Calculated properties

ωB97M-V//ωB97X-D3(BJ) run on CF3⁻ formation from gaseous ZnH(CF3) by electron-induced ion-pair dissociation, leaving ZnH⁺ (remark: not checked against measurements) finished: thermochemical reaction threshold ΔE(0 K) = 9.20 eV
ωB97M-V//ωB97X-D3(BJ) run on the gas-phase dissociative electron attachment e⁻ + SnCl3(OiPr) → SnCl2(OiPr)⁻ + Cl (remark: not checked against measurements) finished: thermochemical reaction threshold ΔE(0 K) = -0.24 eV